Calculated properties

TiNb6In (Pm-3, No. 200) / SevenNet-0 (machine-learned potential) / cell volume per atom 19 Å³ per atom
Mo3Ta2NbC6 (P-3m1, No. 164) / PET-OMAD-S (machine-learned potential) / cell volume per atom 11 Å³ per atom